First-principles data

Crystal; Symmetry; Method; Result
ReCoO₄; Cmmm; r²SCAN+U; electron effective mass m* 1.10 m0
IrNi₃La₂P₄; P-4m2; DFT-r2SCAN; "magnitude of the Ir spin magnetic moment with spin-orbit coupling 0.34 μB; net spin magnetic moment including spin–orbit interaction 1.14 μB per formula unit"
Ga₃PdLa; Cmcm; DFT-r2SCAN; "ε_2 at 0.5 eV excluding the intraband (Drude) term 53; ε_2 at 0.75 eV excluding the intraband (Drude) term 47; ε_2 at 1 eV excluding the intraband (Drude) term 31; ε_2 at 1.25 eV excluding the intraband (Drude) term 24; ε_2 at 1.5 eV excluding the intraband (Drude) term 22; ε_2 at 2 eV excluding the intraband (Drude) term 18"
PtK₃O₂; Pnnm; DFT-r2SCAN; formation energy per atom -1.10 eV/atom
PdMn₂O₆; P-31m; r²SCAN+U+rVV10; "elastic modulus c11 354 GPa; elastic modulus c12 79.2 GPa; elastic modulus c13 21.7 GPa; elastic modulus c33 45.7 GPa; elastic modulus c44 13.6 GPa; elastic modulus c15 9.3 GPa"
MgZr6N; P-1; DFT-r2SCAN; "unscreened free-electron (Drude) plasma energy 2.24 eV; smallest principal Drude plasma energy ħω_p 1.79 eV; energy of the lowest plasmon mode 14.90 eV; plasmonic quality factor −ε_1/ε_2 at 633 nm 0.11; total solar absorptance of an opaque surface 42 %; daylight transmission at 10 nm thickness 24 %"
CuCoFe₂N; P4/mmm; DFT-r2SCAN; "R at λ = 450 nm 44 %; R at λ = 550 nm 44 %; R at λ = 633 nm 48 %; R at λ = 650 nm 48 %"
PtCs₂As₂S₆; P-3; r²SCAN+rVV10 shifted to the HSE06 gap; "calculated absorption onset relative to the band gap 0.65 eV; absorption threshold for vertical transitions at α = 10 μm⁻¹ 2.38 eV; α_direct at λ = 589 nm 0.00 per μm; ideal solar conversion efficiency of a 0.5 micron thick PV cell without phonon-assisted absorption 12.1 %"
C₁₈H₂₄Br₄I₂S₈; C2/m; r²SCAN+rVV10; "average QTAIM atomic volume of C 9.2 Å³; average QTAIM atomic volume of H 6.8 Å³; average QTAIM atomic volume of S 23.3 Å³; average QTAIM atomic volume of I 43.0 Å³; average QTAIM atomic volume of Br 36.4 Å³"
rutile PdO₂; -; DFT-r2SCAN; "worst-axis ρ_0λ 17.0 ×10⁻¹⁶ Ω m²; degree of spin polarization of the current 1 %"
PdVTa₆; I4/mmm; DFT-r2SCAN; "elastic shear modulus 67.4 GPa; Young's modulus of elasticity 182 GPa; Poisson's ratio ν 0.35; mass density 15.1 g/cm³; bulk modulus 199 GPa; universal anisotropy index A^U 0.26"
Ga₂ZnCu₅; I4/mmm; DFT-r2SCAN; "Cu 3d partial density of states at the Fermi level per eV per Cu atom 0.091; Zn 3d partial density of states at the Fermi level per eV per Zn atom 0.010; Ga 4s partial density of states at the Fermi level per eV per Ga atom 0.089; Ga 4p partial density of states at the Fermi level per eV per Ga atom 0.42"